With r²SCAN, we obtain for polar orthorhombic (Pca21) Hf0.5Zr0.5O2 with Sc on 6.25% of the cation sites and compensating vacancies on 1.56% of the O sites (clamped to the polar phase's (111) plane at 0% biaxial strain, in its own lowest orientation, one quasi-random Hf15Zr15Sc2O63 cell) (remark: not checked against measurements) a total energy relative to the ferroelectric orthorhombic (Pca2_1) film of -0.1 meV per formula unit.